DFT results

| Compound | Space group | Case | Functional | c-axis lattice thermal conductivity at room temperature from the Boltzmann transport equation with r2SCAN [W m⁻¹ K⁻¹] |
|---|---|---|---|---|
| trigonal AlSiCN | P3m1, no. 156 | temperature: 300 | r²SCAN | 233.28 |
| Be4GaO4N | Imm2 | temperature: 300, grain: 20 | r²SCAN | 18.56 |
| HfSnO4 | Cmmm | temperature: 300 | r²SCAN | 46.20 |
| Cs3AsTe4 | Pnma | temperature: 300 | r²SCAN+rVV10 | 0.22 |